Calculated properties

Crystal, Symmetry, System, Theory, Remark, Result
bare rutile SnO2(110), -, "ordered monolayer of the alcohol C18H38O (R-OH → RO* + H*, R = octadecyl, H* on a surface anion)", rev-vdW-DF2, "not checked against measurements; sensitive to the slab's thickness; a small difference, which magnifies errors", differential reaction energy per molecule from 2.33 to 3.11 molecules/nm² (negative = favorable) -2.8 eV
amorphous In-Ga-Zn oxide (In:Ga:Zn = 4:1:1), -, "H atom (neighbours Ga at 1.72 Å (which has 2 O), In at 2.07 Å (5 O), In at 2.34 Å (5 O); nearest O at 2.58 and 2.86 Å) at an O vacancy holding one H (charge 0; as H on metal; the missing O was bonded to 3 In; nearest metals Ga at 2.0 Å, In at 2.3 Å, In at 2.3 Å, In at 2.6 Å and In at 3.7 Å)", DFT-r2SCAN, not checked against measurements; a learned potential made the glass; the structure isn't a minimum in HSE06; it may ionize in a larger cell; this form is never the stable one in HSE06, isotropic part of the ¹H hyperfine tensor 102 MHz; principal value of A(¹H) with the smallest magnitude 97.0 MHz; second-strongest principal hyperfine coupling to the hydrogen-1 nucleus 97.0 MHz; strongest principal hyperfine coupling to the hydrogen-1 nucleus 111 MHz
reaction Co(iPr-amd)2(g) + Si2H6(g) → CoSi2(s) + 2 CH3CH(CH3)NCCH2(g) + 2 CH3CN(g) + C2H4(g) + 6 H2(g), -, "iPr-amd: N,N'-diisopropylacetamidinate", optB88-vdW//rev-vdW-DF2, "this method missed its lab check, putting depositions too far uphill", "electronic energy change of the reaction, ΔE 4.59 eV; Gibbs reaction energy at 200 °C, all gases at 1 bar each -2.76 eV; Gibbs reaction energy at 300 °C, all gases at 1 bar each -4.05 eV; Gibbs reaction energy at 400 °C, all gases at 1 bar each -5.34 eV"
"vacancy-compensated Gd-doped ZrO2 in the antipolar Pbca structure, 12.5% Gd on cation sites, 3.12% V_O on O sites", -, "Zr28Gd4O62 SQS supercell, one configuration, matched to the polar phase's (001) plane at -2% biaxial strain, own lowest-energy orientation", DFT (LDA), not checked against measurements, "smallest pseudocubic lattice constant 4.963 Å; intermediate pseudocubic lattice parameter 5.124 Å; max(a_pc, b_pc, c_pc) 5.255 Å"
Pd impurity at the Σ7 (21-30)[0001] symmetric tilt grain boundary in hexagonal close-packed Ru, -, "solute on the Ru site 0.8 Å away from the interface plane, boundary area of 0.61 nm² per solute atom", DFT-r2SCAN, this method missed its lab check, segregation energy relative to a substitutional site in bulk Ru (negative = favorable segregation) -0.20 eV
P63mc phase of GaN incorporating 1.2×10²¹ As atoms per cm³ in place of 2.78% of its N atoms, -, "non-SOC calculation, ordered array of neutral impurities, host at its undoped r2SCAN lattice constants", DFT-r2SCAN, not checked against measurements, doping-induced conduction band edge shift (aligned at the host cores) 0.063 eV; spectral weight retained by the conduction band edge 95 %; As contribution to the conduction band minimum 0.9 %
diamond cubic Si, Fd-3m, "Se on Si's site, neutral, 1e20 defects/cm³, 300 K, relaxation-time approximation", HSE06 (partly with r2SCAN force constants) + T-matrix and Boltzmann transport, "the same calculation in r2SCAN missed its lab check; rough, as its electronic state depends on the k-points; the force constants are rough", phonon frequency f_50 at 50% of the accumulated κ_ph 1.3 THz; phonon mean free path Λ corresponding to a normalized cumulative thermal conductivity of 50% 2000 nm
monoclinic zirconium(IV) oxide, "P21/c, #14", "yttrium–titanium complex (YZr–TiZr), charge 0, spin 1/2, about C1 symmetry, nucleus: O with 3 Zr at 2.18 to 2.22 Å and 1 O at 2.33 Å, with the most spin", PBEsol on HSE06 geometries, "a lower, rearranged state exists", ¹⁷O Fermi contact term -28.7 MHz; electron–nuclear dipolar coupling constant T for ¹⁷O (A∥ = A_iso + 2T) -83.2 MHz; ¹⁷O quadrupole coupling constant -7.91 MHz; N↑ − N↓ in the atom's Voronoi cell 0.540 electrons
amorphous organosilicate dielectric (SiCOH) containing one -CH3 group per silicon atom (simulated as Si22C22O33H66), -, "reaction Si-O + H2S → Si-SH + H-O of one molecule with one Si-O bond, one typical bond, r = 1.61 Å, θ(Si–O–Si) = 149°, nearest neighbors of attacked Si: 3 O and 1 C, of leaving O: 2 Si", PBE0-D3(BJ) on r2SCAN+rVV10 geometries, the same calculation in r2SCAN+rVV10 missed its lab check on reaction energies; the glass is a bond-switching model, E(product) − E(empty glass) − E(free molecule) 0.92 eV
Ta2AlC, P63/mmc, "Ag migration by the vacancy mechanism, on Al's site, paired with a vacancy of Al", optB86b-vdW on r2SCAN geometries, the same calculation in r2SCAN missed its lab check; diffusion in real samples may be far faster, "diffusion activation energy at the equilibrium vacancy concentration, bulk Al reference 3.68 eV"
"indium gallium oxide (amorphous, 3 In per 1 Ga)", -, "O atom (neighbours In at 2.07 Å (which has 5 O), In at 2.08 Å (5 O), In at 2.11 Å (5 O); 2.34 Å from the defect) at interstitial H (charge -1; as H on metal; nearest metals In at 1.8 Å, In at 2.1 Å, In at 2.3 Å, In at 2.8 Å and In at 3.5 Å)", r2SCAN ΔSCF, "not checked against measurements; a learned potential made the glass; usually not the lowest form at this charge; without the cell's charged background, about 0.2 eV higher per unit of positive charge", O 1s core-level shift (CLS) from the mean O binding energy in the pristine film -0.16 eV
"gallium zinc oxide (amorphous, 1 Ga per 1 Zn)", -, "Zn atom (bonded to 4 O at 1.90 to 2.03 Å), pristine, quenched model 5", HSE06 on r2SCAN geometries, such values missed their lab check; a learned potential made the glass, nuclear quadrupole coupling constant C_Q of ⁶⁷Zn 26.4 MHz